Calculated properties

With PBEsol, we obtain for LaYP2O8 [I-4m2] a Hill-averaged shear modulus G_H of 47.40 GPa, a VRH Young's modulus of 127.1 GPa, a highest Gamma-point phonon wavenumber of the calculated cell of 1038 cm^-1, an energy of mixing ΔE_mix (reference states: YPO4 and LaPO4, both in space group I41/amd) of 21.83 meV per atom, a Poisson's ratio (Voigt–Reuss–Hill average) of 0.340 and a speed of sound (longitudinal, polycrystalline) of 6.572 km/s.

With PET-OMAD-S (machine-learned potential), we obtain for In3Ga2P2As3 [R3m] a Hill-averaged shear modulus G_H of 30.43 GPa, a VRH Young's modulus of 78.25 GPa, a C11 of 107.2 GPa, a C12 of 40.13 GPa, a C13 of 33.67 GPa and a C33 of 118.7 GPa.

Calculations on HfNb3O8 [Pmmm] with PET-OMat-S (machine-learned potential) yield a Hill-averaged shear modulus G_H of 94.32 GPa, a VRH Young's modulus of 247.0 GPa, a highest Gamma-point phonon wavenumber of the calculated cell of 751.8 cm^-1, a Poisson's ratio (Voigt–Reuss–Hill average) of 0.309, a speed of sound (longitudinal, polycrystalline) of 7.251 km/s and a polycrystalline shear wave velocity of 3.808 km/s.

Calculations on ScInAl2N4 [Pm] with PBE yield a Hill-averaged shear modulus G_H of 73.59 GPa, a VRH Young's modulus of 190.5 GPa, a highest Gamma-point phonon wavenumber of the calculated cell of 691.5 cm^-1 and an energy of mixing ΔE_mix (reference states: InAlN2 and ScAlN2, both in space group Pmn21) of 10.31 meV per atom.

Calculations on Ga4AlP3As2 [Imm2] with GFN1-xTB (tight binding) yield a Hill-averaged shear modulus G_H of 35.51 GPa and a VRH Young's modulus of 90.01 GPa.

With PET-OMAD-S (machine-learned potential), we obtain for Sc2InAlN4 [C2/m] a Hill-averaged shear modulus G_H of 119.7 GPa, a VRH Young's modulus of 300.4 GPa, a Poisson's ratio (Voigt–Reuss–Hill average) of 0.255, a speed of sound (longitudinal, polycrystalline) of 8.114 km/s, a polycrystalline shear wave velocity of 4.656 km/s and a θ_D^el of 696.3 K.

Calculations on Zn3CdSe2S2 [Pm] with PET-OMat-S (machine-learned potential) yield a Hill-averaged shear modulus G_H of 24.82 GPa, a VRH Young's modulus of 65.07 GPa, a highest Gamma-point phonon wavenumber of the calculated cell of 302.3 cm^-1 and an energy of mixing ΔE_mix (reference states: Zn2SeS and Cd2SeS, both in space group Pmn21) of 8.590 meV per atom.

With PBEsol, we obtain for cesium iodide [Fm-3m] a Hill-averaged shear modulus G_H of 4.48 GPa, a VRH Young's modulus of 11.69 GPa, a C11 of 25.00 GPa, a C12 of 2.57 GPa, a C44 of 2.15 GPa and a Poisson's ratio (Voigt–Reuss–Hill average) of 0.306. When CsI (Pm-3m) is measured, the Poisson's ratio is 0.255 (298 K, adiabatic, Hill average of single-crystal elastic constants, ultrasonic). When CsI (cubic, Pm-3m) is measured, the shear modulus is 7.1 GPa (293 K, polycrystalline average calculated from single-crystal elastic data) and the Young's modulus is 18 GPa (polycrystal, 293 K).

With PET-OMat-S (machine-learned potential), we obtain for AlGaAsSb [Pm] a Hill-averaged shear modulus G_H of 32.03 GPa, a VRH Young's modulus of 80.04 GPa, a highest Gamma-point phonon wavenumber of the calculated cell of 347.4 cm^-1, a Poisson's ratio (Voigt–Reuss–Hill average) of 0.250, a Vickers hardness H_V from an empirical formula of 4.836 GPa and a speed of sound (longitudinal, polycrystalline) of 4.602 km/s.

Calculations on α-Al2O3 [R-3c] with rigid-ion Morse (force field) yield a Hill-averaged shear modulus G_H of 134.8 GPa, a VRH Young's modulus of 347.6 GPa, a C11 of 488.3 GPa, a C12 of 197.1 GPa, a C13 of 150.2 GPa and a C33 of 501.9 GPa. As measured, Al2O3 (R-3c) has a shear modulus of 160 GPa (typical, >99% Al2O3 sintered ceramic), a Young's modulus of 390 GPa (99.5% Al2O3 ceramic), a C11 of 497 GPa (trigonal, single crystal, 298 K, adiabatic), a C12 of 160 GPa (sapphire (corundum), 298 K), a C13 of 110.9 GPa (α) and a C33 of 498 GPa (corundum, single crystal, 293 K, ultrasonic).

Calculations on Hf2ZrPtS8 [P-1] with PET-OMat-S+D3(BJ) (machine-learned potential) yield a Hill-averaged shear modulus G_H of 29.46 GPa, a VRH Young's modulus of 72.96 GPa, a highest Gamma-point phonon wavenumber of the calculated cell of 349.0 cm^-1 and a Poisson's ratio (Voigt–Reuss–Hill average) of 0.238.

Calculations on ordered K0.5Na0.5I [R-3m] with PET-OMat-S (machine-learned potential) yield a Hill-averaged shear modulus G_H of 6.64 GPa, a VRH Young's modulus of 16.99 GPa, a C11 of 20.28 GPa, a C12 of 8.05 GPa, a C13 of 9.48 GPa and a C33 of 20.96 GPa.

With PET-OMAD-S (machine-learned potential), we obtain for Ir4Cd [R-3m] a Hill-averaged shear modulus G_H of 132.4 GPa, a VRH Young's modulus of 341.7 GPa, a C11 of 539.6 GPa, a C12 of 166.1 GPa, a C13 of 146.9 GPa and a C33 of 459.3 GPa.

With MACE-MPA-0+D3(BJ) (machine-learned potential), we obtain for In5GaAl2P6Sb2 [Pm] a Hill-averaged shear modulus G_H of 21.97 GPa, a VRH Young's modulus of 59.39 GPa, a highest Gamma-point phonon wavenumber of the calculated cell of 410.5 cm^-1, an energy of mixing ΔE_mix (reference states: In3AlP3Sb and Ga3AlP3Sb, both in space group R3m) of 16.34 meV per atom, a Poisson's ratio (Voigt–Reuss–Hill average) of 0.352 and a Vickers hardness H_V from an empirical formula of 3.318 GPa.

With PET-MAD-S 1.6+D3(BJ) (machine-learned potential), we obtain for Cd2SbPS6 [Cm] a Hill-averaged shear modulus G_H of 16.90 GPa, a VRH Young's modulus of 42.83 GPa and a Poisson's ratio (Voigt–Reuss–Hill average) of 0.267.

Calculations on Sb4Se3Te3 [Pm] with MACE-MPA-0+D3(BJ) (machine-learned potential) yield a Hill-averaged shear modulus G_H of 17.11 GPa, a VRH Young's modulus of 44.10 GPa and a Poisson's ratio (Voigt–Reuss–Hill average) of 0.289.

With SevenNet-l3i5 (machine-learned potential), we obtain for TiIrO4 [Cmmm] a Hill-averaged shear modulus G_H of 77.49 GPa and a VRH Young's modulus of 209.3 GPa.

Calculations on AgPtAu [C2/c] with PET-OMat-S (machine-learned potential) yield a Hill-averaged shear modulus G_H of 34.13 GPa, a VRH Young's modulus of 95.00 GPa, a highest Gamma-point phonon wavenumber of the calculated cell of 176.0 cm^-1, an energy of mixing ΔE_mix (reference states: Ag2Au and Pt2Au, both in space group C2/c) of 1.718 meV per atom, a Poisson's ratio (Voigt–Reuss–Hill average) of 0.392 and a speed of sound (longitudinal, polycrystalline) of 3.429 km/s.

With MACE-MPA-0 (machine-learned potential), we obtain for Mg4CoO5 [R-3m] a Hill-averaged shear modulus G_H of 101.4 GPa, a VRH Young's modulus of 250.4 GPa, a C11 of 307.1 GPa, a C12 of 92.76 GPa, a C13 of 74.69 GPa and a C33 of 318.9 GPa.

Calculations on BiSbSTe2 [Pm] with PET-OMat-S (machine-learned potential) yield a Hill-averaged shear modulus G_H of 9.89 GPa, a VRH Young's modulus of 23.75 GPa, a Poisson's ratio (Voigt–Reuss–Hill average) of 0.201, a speed of sound (longitudinal, polycrystalline) of 2.099 km/s, a polycrystalline shear wave velocity of 1.284 km/s and a θ_D^el of 130.0 K.

Calculations on La2ScAlO6 [R-3] with SevenNet-l3i5 (machine-learned potential) (remark: doubtful: the cell is unstable against strain in DFT) yield a Hill-averaged shear modulus G_H of 74.67 GPa, a VRH Young's modulus of 194.9 GPa, a C11 of 286.6 GPa, a C12 of 133.8 GPa, a C13 of 96.18 GPa and a C33 of 277.6 GPa.

With PET-OMat-S (machine-learned potential), we obtain for W2MoSi6 [C222] a Hill-averaged shear modulus G_H of 128.1 GPa and a VRH Young's modulus of 318.7 GPa.

With PET-MAD-S 1.6 (machine-learned potential), we obtain for Y2Ga4ScAlN8 [P3m1] a Hill-averaged shear modulus G_H of 34.51 GPa, a VRH Young's modulus of 96.21 GPa, a C11 of 247.3 GPa, a C12 of 93.35 GPa, a C13 of 98.92 GPa and a C33 of 289.1 GPa.

With r2SCAN+rVV10, we obtain for BN [P-6m2] a Hill-averaged shear modulus G_H of 101.5 GPa, a VRH Young's modulus of 247.1 GPa, a C11 of 931.5 GPa, a C12 of 205.5 GPa, a C13 of -0.96 GPa and a C33 of 38.05 GPa. In experiments on BN (cubic, F-43m), the shear modulus is 405 GPa (polycrystal, 298 K, binderless sintered, grain size 2-12 um). In experiments on BN (hexagonal, P63/mmc), the Young's modulus is 85.5 GPa (ceramic, 298 K, hot-pressed, parallel to pressing direction).